B1WC run on C14H18Br2At2N2 (P-1, triclinic), +0.75% uniaxial strain along [100] finished: theoretical band gap = 3.4 eV
hybrid DFT (HSE06) run on Ba4Ta2O9 (P63/m, hexagonal) finished: theoretical band gap = 5.3 eV
hybrid DFT (HSE06) run on Na3VTe4 (R3m, rhombohedral) finished: theoretical band gap = 0.9 eV
DFT-LDA run on BiAt3 (R-3, rhombohedral) finished: theoretical band gap = 1.6 eV
HISS run on Fe2NiSn (P4/mmm, tetragonal) finished: theoretical band gap = 0.0 eV
BEEF-vdW run on Ga5NAs3Sb (R3m) finished: theoretical band gap = 0.0 eV
mBJ run on MgAl2GeO6 (R3, rhombohedral) finished: theoretical band gap = 6.3 eV
WC run on chalcopyrite CdSiAs2 finished: theoretical band gap = 0.5 eV [observed: band gap = 1.51 eV (chalcopyrite)]
DFT-LDA run on Sc5CuSe6S2 (R3m, rhombohedral), -0.5% biaxial strain in the (0001) plane finished: theoretical band gap = 0.9 eV
DFT (r2SCAN) run on In4Al3Sb7 (R3m, rhombohedral), R3m order with 14% unlike pairs finished: theoretical band gap = 0.6 eV
PBEsol+DMFT run on Mn3Co4Al (Fmmm, orthorhombic) finished: theoretical band gap = 0.0 eV
DFT (r2SCAN) run on AcLaTl2Te3Se (C2/m, monoclinic), -1% biaxial strain in the (001) plane finished: theoretical band gap = 1.6 eV
hybrid DFT (HSE06) run on GaBN2 (P3m1, trigonal), -1% biaxial strain in the (0001) plane finished: theoretical band gap = 4.7 eV
TPSS run on Mg2Ta2O7 (C2/m, monoclinic) finished: theoretical band gap = 4.0 eV
MS2 run on Sr2MgSe3 (P-3m1) finished: theoretical band gap = 2.6 eV
hybrid DFT (HSE06) run on ZnNbVO6 (Cm, monoclinic), +2% uniaxial strain along [100], other dimensions held finished: theoretical band gap = 4.0 eV